Simulation summary

| Crystal | System | Theory | Remark | Result |
|---|---|---|---|---|
| the aqueous cleavage of the Si-Br bond of Si(SiH3)3-Br (a cluster model of silicon after a halogen's etch) by F⁻ | 1 further explicit water, etchant at 1 mol/L, associative path | ωB97M-V/SMD//B3LYP-D4 | this method missed its lab check; no saddle was found, so a constrained structure stands in for it; with so few waters the separated reactants lie too high, so the etchant seems too reactive | TS1 electronic energy relative to the free reactants (Si-F bond forms) -26.6 kJ/mol; electronic energy ΔE of the second TS (rupture of the Si–Br bond) measured from the separated reactants -128.0 kJ/mol |
| Si etch reaction in which OH⁻(aq) accompanied by N(CH3)4⁺(aq) cleaves the Si-Si bond of the model cluster SiH2F-SiH3 | 3 extra explicit H2O, [preassociated etchant] = 1 M, associative mechanism | ωB97M-V/SMD//B3LYP-D4 | this method missed its lab check; no saddle was found, so a constrained structure stands in for it | TS1 electronic energy relative to the free reactants (Si-O bond forms) -23.8 kJ/mol |
| the aqueous oxidation of the Ga-P bond of GaCl2(H2O)-PH2 (a cluster model of GaP) by H2O2 | 3 further explicit waters, etchant at 1 mol/L, multistep oxidation | ωB97M-V/SMD//B3LYP-D4 | this method missed its lab check; includes the metal's uptake of water; the metal may hold too few waters | ΔE_TS1 for H transfer vs. separated reactants 15.9 kJ/mol; electronic energy of the first intermediate relative to the separated reactants (with the bond whole and no new group other than water on the metal) -38.1 kJ/mol; electronic energy of the second transition state relative to the separated reactants (Ga-O forms and 3 H transfers) 22.0 kJ/mol; relative electronic energy of intermediate 2 with the bond uncleaved and a new ligand other than water at the metal center (separated reactants = 0) -31.4 kJ/mol |